Calculated properties

| Compound | Symmetry | Theory | Remark | Result |
|---|---|---|---|---|
| Ag$_3$YS$_2$Cl$_2$ | R-3m | r²SCAN | - | calculated least direct gap 2.30 eV |
| Hg$_2$Ba$_5$C | I4/mmm | r²SCAN | the magnetic order is undecided | net magnetic moment 0.0 μB/atom |
| cesium platinide | Pn-3m | HSE06 | - | calculated band gap 0.7 eV |
| Ba$_3$RbO$_2$ | Cmcm | r²SCAN | - | least plasma energy over polarisations 1.88 eV; ratio of the second-greatest to the greatest of the three principal plasma energies 0.95; share of sunlight that a flat surface absorbs 48 %; transmittance of daylight through a film 10 nm thick 95 %; plasmonic quality −ε1/ε2 at 633 nm 1.37; reflectance at 633 nm 50 % |